Calculated properties

[a mean-field microkinetic model on optB88-vdW//rev-vdW-DF2 (worse than guessing on published processes)] thermal ALD of Ir on Ir(100) from Ir(acetylacetonate)(CO)2, followed by H2O, doses: 10 Pa for 2 s then 100 Pa for 10 s, with 5 s purges, acac: acetylacetonate (remark: this model missed its lab check; the model has no sink for the precursor's carbon, so any that stays limits growth; self-limited growth): net Ir gain per ALD cycle at a substrate temperature of 200 °C = 3.2 atoms/nm², net Ir gain per ALD cycle at a substrate temperature of 300 °C = 3.2 atoms/nm², net Ir gain per ALD cycle at a substrate temperature of 400 °C = 3.0 atoms/nm²